First-principles data

Crystal	Case	Theory	Remark	Result
hydroxylated α-Al2O3 substrate, (0001) face, bridging OH site density 15.3 nm⁻²	reaction O-H* + Mn(EtCp)2 → O-Mn(EtCp)* + EtCpH (first ligand exchange), A = 1.37 nm² per surface cell	r²SCAN+rVV10	crowded by its periodic images; the gas's spin state is unsure	ΔZPE of the transition state relative to the separated reactants -0.16 eV
pristine MgO(100)	etch step SF4(g) → F (on 1 Mg) + SF3 (on 2 Mg and 1 O), with the surface's Mg-O parted (SF4 breaking its S-F bond), simulation cell of 1.41 nm²	r²SCAN+rVV10	the saddle covers only a later part of the step	ZPE(TS) − ZPE(separated reactants) 0.02 eV
mono-F-terminated Si(110), one F per top-layer Si	etch step (*Si)SiF3 + Cl(g) → *Si• + SiClF3(g) (Cl• breaking the last Si-Si back bond; once the site has reacted with 2 F2), surface area of 1.25 nm² per cell	r²SCAN+rVV10	without the halogen atom's spin-orbit coupling	zero-point correction to the apparent activation barrier, measured from the separated reactants -0.01 eV; zero-point vibrational energy correction to the adsorption energy before reaction 0 eV; zero-point energy correction to the reaction energy, from separated reactants to separated products 0.00 eV
amorphous SiOCN with 11 at.% H (Si40O40N18C10H14 model)	reaction Si-N + H2S → Si-SH + H-N of one molecule with one Si-N bond, at one 1.74 Å bond picked for a low transition state, with the attacked Si bonded to 1 O, 1 N and 2 C, and the leaving N to 1 H and 2 Si at angles of 113° and 121° to the bond	r²SCAN+rVV10	the glass is a bond-switching model; rough, as the saddle's unstable mode wasn't resolved; the attacked bond doesn't fully break	transition-state ΔZPE with respect to the free molecule and the bare glass 0.07 eV